Calculated properties

Formula & Space group & Theory & Remark & Magnetic moment [Bohr magnetons per atom] \\
\hline
B$_2$BaF$_2$O$_3$ & P2$_1$ & PBE & - & 0.00 \\
L12 triuranium silicide & - & PBE & - & 0.00 \\
Co3Ni4Cu & I4/mmm & r²SCAN & - & 1.06 \\
MnRuF7 & P3m1 & r²SCAN+U & - & 0.22 \\
NdMo$_{2}$SiN & Cmcm, #63 & PBE & 4f moments left out & 0.00 \\
GaGe$_2$Ho$_3$Pd$_3$ & P$\bar{6}$2m & PBE & 4f moments left out & 0.00 \\
CrFeO$_7$V & C2/m & r²SCAN+U & the magnetic order is undecided & 0.00 \\
K$_4$P$_2$Zn & R$\bar{3}$m & r²SCAN & - & 0.00 \\
CuMgNi$_3$O$_5$ & C2/m & r²SCAN+rVV10 & - & 0.00 \\
Fe$_3$Pd$_2$Pt & Pmmm & r²SCAN & - & 1.72 \\
Co$_{15}$Ni$_2$Y$_2$ & C2/m & r²SCAN & - & 1.39 \\
Mg3Fe2H14 & P-4m2 & r²SCAN & - & 0.00 \\
NiO$_4$Os & Cmmm & r²SCAN & - & 0.16 \\
O$_3$RbRu & R$\bar{3}$ & r²SCAN+rVV10 & - & 0.00 \\
AgCrMnO$_5$ & C2/c & r²SCAN+rVV10 & - & 0.50 \\
ScTaO4 & P-1 & r²SCAN & - & 0.00 \\